DFT results

At the rev-vdW-DF2 level, bond cleavage in Ta(NH)I3* yielding TaNI3* + H* on ε-TaN(10-11) terminated by N atoms (remark: this method missed its lab check; a pose with a barely broken bond is lower; further bonds break past the saddle) shows an activation energy (E_a) relative to the adsorbed reactant state of 1.18 eV. According to r²SCAN+rVV10//rev-vdW-DF2, the dissociation of adsorbed (CH3)3CNH2 into adsorbed CH3C(CH2)(CH3)NH2 and H on CO-precovered Ir(111) (7.8 CO per nm²) (simulation cell of 1.03 nm² in the surface plane) (remark: the same calculation in rev-vdW-DF2 missed its lab check on clean surfaces' barriers; the layer rearranges into a higher form than its reference, and a lower one may exist) has an activation energy (E_a) relative to the adsorbed reactant state of 1.12 eV, a transition-state energy relative to the gas-phase reactant of -0.05 eV and a change in apparent activation energy relative to the clean surface, both measured from the gas phase of 1.22 eV. At the r²SCAN+rVV10//rev-vdW-DF2 level, the reaction CoH(PF3)4* → CoH(PF3)3* + PF3* on Si-terminated CoSi2(111) precovered with 8.1 H per nm² (1.49 nm² cell) (remark: the same calculation in rev-vdW-DF2 missed its lab check on clean surfaces' barriers; the layer has a lower arrangement that the search missed; only an estimate, as no saddle converged) shows an activation energy (E_a) relative to the adsorbed reactant state of 1.75 eV, a transition-state energy relative to the gas-phase reactant of 1.01 eV and a change in apparent activation energy relative to the clean surface, both measured from the gas phase of -0.28 eV. According to r²SCAN+rVV10//rev-vdW-DF2, the Cl-transfer step from adsorbed SiCl3 to the Rh(100) surface, SiCl3* → SiCl2* + Cl* (remark: the same calculation in rev-vdW-DF2 missed its lab check) has an activation energy (E_a) relative to the adsorbed reactant state of 0.03 eV. At the rev-vdW-DF2 level, bond scission in CH3OH* to give CH3* and OH* on Mo(321) with a pre-existing CO adlayer of density 9.0 nm⁻² (simulation cell of 1.11 nm² in the surface plane) (remark: this method missed its lab check on clean surfaces' barriers; the layer has a lower arrangement that the search missed; the search may have missed a lower arrangement of the layer; the barrier may be too low, as DFT didn't follow the whole path) shows an activation energy (E_a) relative to the adsorbed reactant state of 1.53 eV and a transition-state energy relative to the gas-phase reactant of 0.34 eV. According to optB88-vdW//rev-vdW-DF2, the reaction Ru(cymene)(tmm)* → Ru(cymene)* + tmm* on Ru(0001) precovered with 5.0 H per nm² (1.59 nm² cell, cymene: p-cymene, tmm: trimethylenemethane) (remark: the same calculation in rev-vdW-DF2 missed its lab check on clean surfaces' barriers; the search may have missed a lower arrangement of the layer; DFT didn't follow the whole path) has an activation energy (E_a) relative to the adsorbed reactant state of 0.86 eV. According to optB88-vdW//rev-vdW-DF2, the reaction SiH2Cl2* → SiH2Cl* + Cl* on Co/Si-terminated CoSi(100) precovered with 0.6 iPr-dad per nm² (1.56 nm² cell, iPr-dad: 1,4-diisopropyl-1,4-diazabutadiene) (remark: the same calculation in rev-vdW-DF2 missed its lab check on clean surfaces' barriers; an adsorbed state may be short-lived; the barrier may be far too high, as the path may not begin at the reactant's lowest pose) has an activation energy (E_a) relative to the adsorbed reactant state of 0.48 eV. According to RPBE//rev-vdW-DF2, the reaction Al(C2H5)2(acac)* → Al(C2H5)(acac)* + C2H5* on Al-terminated NiAl(100) (acac: acetylacetonate) has an activation energy (E_a) relative to the adsorbed reactant state of 0.43 eV and a transition-state energy relative to the gas-phase reactant of -0.69 eV. According to rev-vdW-DF2, the reaction CH2CHCH* → CHCHCH* + H* on Al/Cu-terminated η2-CuAl(001) (axes b < c < a) (remark: this method missed its lab check) has an activation energy (E_a) relative to the adsorbed reactant state of 1.12 eV. According to optB88-vdW//rev-vdW-DF2, the bond-breaking step CH2NCCH* → CHCN* + CH2* on the Al/Cu-terminated (101) slab of θ-CuAl2 (remark: the same calculation in rev-vdW-DF2 missed its lab check) has an activation energy (E_a) relative to the adsorbed reactant state of 1.08 eV and a transition-state energy relative to the gas-phase reactant of -1.55 eV. At the optB88-vdW//rev-vdW-DF2 level, RuF5* scission to RuF4* + F* on Al-terminated RuAl (100) precovered by 11.2 F nm⁻² (simulation cell of 1.07 nm² in the surface plane) (remark: the same calculation in rev-vdW-DF2 missed its lab check on clean surfaces' barriers; the surface itself rearranges; the layer rearranges into a higher form than its reference, and a lower one may exist) shows an activation energy (E_a) relative to the adsorbed reactant state of 0.66 eV, a reverse activation energy relative to the separately adsorbed products of 2.02 eV and a change in apparent activation energy relative to the clean surface, both measured from the gas phase of 3.72 eV. According to optB88-vdW//rev-vdW-DF2, the reaction Al(CH3O)Cl* → Al(CH3O)* + Cl* on Al-terminated D023-ZrAl3(110) (remark: the same calculation in rev-vdW-DF2 missed its lab check) has an activation energy (E_a) relative to the adsorbed reactant state of 0.67 eV.